DFT results

H₄MgMnO₄, isolated sheet | DFT-r2SCAN (remark: not the ground state) | valence band maximum below the vacuum level: 2.02 eV
CsTlClBr (P4mm), (110) surface, 10.3 Å film | DFT-PBEsol | valence band maximum below the vacuum level: 5.26 eV